Calculated properties

- non-crystalline In–Ga–Zn oxide with [In]:[Ga]:[Zn] = 1:2:1, H atom (of a hydroxyl; nearest O at 0.973 and 2.09 Å; its O has Zn at 2.03 Å (which has 4 O), In at 2.14 Å (6 O), In at 2.44 Å (6 O)) at interstitial H (charge +1; as a hydroxyl; nearest metals Zn at 2.4 Å, In at 2.6 Å, In at 2.6 Å, Ga at 2.9 Å and Ga at 3.0 Å): r2SCAN (remark: such values missed their lab check, which had only other elements; a learned potential made the glass) ²H quadrupolar coupling constant (C_Q) 0.274 MHz, EFG asymmetry parameter η 0.07
- gas-phase ion-pair formation e⁻ + ZnH(OMe) → ZnH⁻ + OCH3⁺ (rearranged) + e⁻: ωB97M-V//ωB97X-D3(BJ) (remark: not checked against measurements) 0 K thermochemical limit for the reaction 10.00 eV
- Ru (P6_3/mmc, hexagonal), Li substituting for Ru at the unstable stacking fault for 1/3[1-100] slip on (0001): PBEsol on r2SCAN geometries (remark: not checked against measurements; the reference site may not be converged) segregation energy at the site closest to the fault plane (negative = bound) -0.573 eV
- non-crystalline In–Ga–Zn oxide with [In]:[Ga]:[Zn] = 3:2:1, In atom (bonded to 6 O at 2.05 to 2.44 Å), undefected host, quenched structure no. 2: HSE06 on r2SCAN geometries (remark: such values missed their lab check, which had only other elements; a learned potential made the glass; the sign means little, as η is near 1) C_Q(¹¹⁵In) 342 MHz
- F_O in amorphous In-Zn oxide (In:Zn = 5:1), at an O site originally bonded to Zn at 2.04 Å, In at 2.27 Å, In at 2.32 Å, In at 2.43 Å, In at 2.53 Å: r2SCAN (remark: a learned potential made the glass; not checked against measurements; one site in one model) O vacancy filling energy relative to ½F2 (q = +2 empty, q = +1 filled, E_F at the CBM, negative if exothermic) -4.19 eV
- ferroelectric orthorhombic ZrO2, gold interstitial (Au_i): r2SCAN with HSE06 band edges (remark: a lower state may be missing; spin-orbit coupling matters here, and is left out; less sure for a partly filled d or f shell; the carriers may be the host's own; the host's gap may be too narrow) (+/3+) transition level above the valence band 1.74 eV, (+/3+) transition level below the conduction band 3.76 eV
- bare InP(110) surface, reaction CBr4(g) → CBr3* + Br* (dissociative adsorption; CBr3 goes to the P atom and Br to the In atom) at two top atoms that surface each other across a trough (bare In and bare P), 1.47 nm² supercell: HSE06-D3(BJ)//r2SCAN+rVV10 (remark: not checked against measurements) adsorption energy before reaction, E(adsorbed) − E(separated) -0.86 eV, reaction energy relative to the separated reactants, product at the best site found -2.36 eV
- the reaction Rh(acac)(cod)* → Rh(cyclo[CH2CH2CHCHCH2CHCHCH])(acac)* + H* on Rh(111) precovered with 0.6 acac per nm², 1.57 nm² cell, acac: acetylacetonate, cod: 1,5-cyclooctadiene: harmonic transition-state theory on rev-vdW-DF2 (remark: this method missed its lab check on clean surfaces' barriers; may be too fast, as any rise to the separated fragments isn't counted) log10 k_fwd (s⁻¹) at 200 °C 6.9, log10 k_fwd (s⁻¹) at 300 °C 8.0, log10 k_fwd (s⁻¹) at 400 °C 8.8, base-10 logarithm of the reaction probability per incident gas molecule at 300 °C, if not blocked by the layer 0.0
- the reaction 3 Al(CH3)3(g) + TiI4(g) → Al3Ti(s) + 5/2 C2H6(g) + 4 CH3I(g): optB88-vdW//rev-vdW-DF2 (remark: this method missed its lab check, putting depositions too far uphill) electronic reaction energy ΔE_r 1.97 eV, Gibbs reaction energy at 200 °C, all gases at 1 bar each 1.65 eV, Gibbs reaction energy at 300 °C, all gases at 1 bar each 1.55 eV, Gibbs reaction energy at 400 °C, all gases at 1 bar each 1.45 eV
- gas-phase dissociative ionization e⁻ + BMe2(NH2) → BMe(NH2) + CH3⁺ + 2 e⁻: B2GP-PLYP-D3(BJ)//ωB97X-D3(BJ) (remark: not checked against measurements) 0 K thermochemical limit for the reaction 14.12 eV
- Pca2₁ ZrO2 with 3.12% Ta on cation sites and 1.56% N on anion sites, unstressed, disorder represented by a single Zr31TaO63N quasirandom cell: r2SCAN+rVV10 Ta effective coordination number 6.4, mean Ta bond length 2.058 angstrom, Zr effective coordination number 6.7, mean Zr bond length 2.147 angstrom, O effective coordination number 3.4, mean O bond length 2.143 angstrom
- isolated neutral He–Cr atom pair, lowest electronic state found, unrestricted calculation: scalar-relativistic r2SCAN net number of unpaired spins at a separation of 0.25 Å 2, net number of unpaired spins at a separation of 0.3 Å 2, net number of unpaired spins at a separation of 0.35 Å 2, net number of unpaired spins at a separation of 0.4 Å 2, net number of unpaired spins at a separation of 0.45 Å 0.00, net number of unpaired spins at a separation of 0.5 Å 0.00